With RPBE, we obtain for Heusler GdAu2In(110) (remark: on (110), nearest to Au) a barrier to splitting gaseous H2 in RPBE of 0.47 eV, a transition-state energy for splitting H2 in RPBE of 0.47 eV and an energy of H2's fragments side by side in RPBE of 0.29 eV. Calculations on Mn2Pd3(001) (I4/mmm) with RPBE (remark: on (001), next to Pd) yield a barrier to splitting gaseous H2 in RPBE of 0.36 eV and a transition-state energy for splitting H2 in RPBE of 0.36 eV.